{"compound": "Ba4SiGeO4Se4", "space_group": "Pm, No. 6", "method": "vdW-DF2", "formation enthalpy [eV/atom]": -2.2}